Computed values

| formula | space group | method | mean distance from N to its 6 nearest neighbours [Å] | mean distance from C to its 6 nearest neighbours [Å] |
|---|---|---|---|---|
| Y$_{6}$C$_{2}$NO$_{3}$ | C2/m, monoclinic | DFT-r2SCAN | 2.432 | 2.435 |